ordered Hf₀.₈Zr₀.₂Ru (P4/mmm, #123) by r²SCAN → Hf 5d partial density of states at the Fermi level per eV per Hf atom 0.16, Zr 4d partial density of states at the Fermi level per eV per Zr atom 0.22, Ru 4d partial density of states at the Fermi level per eV per Ru atom 0.11
Pd₃Sr₂Sb₂As (Immm, #71) by r²SCAN → N(EF) 0.29 per eV per atom
BiCs₃F₇ (Cm, #8) by HSE06 → magnitude of the largest Bi magnetic moment within atomic spheres 0.16 μ_B, magnitude of the largest F magnetic moment within atomic spheres 0.11 μ_B
Zr4O5N2 (P1) by r2SCAN shifted to the HSE06 gap → threshold energy for direct absorption of 1 per micrometer 4.27 eV, computed absorption edge offset above Eg 0.50 eV, threshold energy for direct absorption of 10 per micrometer 4.54 eV, absorption coefficient at 589 nm from direct transitions 0.00 per μm, ideal solar cell efficiency for a 0.5 μm thick absorber with direct absorption only 0.0 %
PdCdK₂F₆ (Fm3̄m, #225) by r2SCAN shifted to the HSE06 gap → long-wavelength limit of the optical refractive index n∞ 1.55, clamped-ion dielectric permittivity ε(∞) 2.42, n(589 nm) 1.58, Abbe number Vd 25, threshold energy for direct absorption of 1 per micrometer 3.67 eV, computed absorption edge offset above Eg 0.42 eV
Sc4Sn2N (I4/mmm) by r²SCAN → saturation magnetisation μ_0M_s 0.050 T, degree of spin polarisation at the Fermi energy 40 %
ordered Ta₀.₅Nb₀.₅Se₂ (C2/m, #12) by r2SCAN+rVV10 → R at λ = 450 nm 22 %, R at λ = 550 nm 32 %, R at λ = 633 nm 44 %, R at λ = 650 nm 46 %
Ag₄Ca₂F₉ (C2/c, #15) by r²SCAN → net magnetization 0.1 μB per atom